First-principles data

Within OFR2, WPt5 (space group P4/mmm, #123) (at p = 16 GPa) is found to have a volume of 14.4 Å³/atom.
ordered Hf0.25Zr0.75Se1.5Te0.5 (space group P3m1, #156) (at p = 4.5 GPa) was studied in rev-vdW-DF2, where its density of states within about 0.4 eV of the Fermi level equals 0.260 states/eV per atom.
Within r2SCAN+D3(BJ), rhombohedral InSe (-2.4% (10-10) biaxial strain) is found to have a volume of 28.5 Å³/atom.
Within DFT-LDA, ScB3N4 (space group Imm2) is found to have a density of states within about 0.2 eV of the Fermi level of 0.206 states/eV per atom.